We ran r2SCAN on a neutral H interstitial in AlIn5N2As4 (P3m1, trigonal) (pure-element reservoirs, 36-atom supercell) and found that its formation energy is -0.57 eV.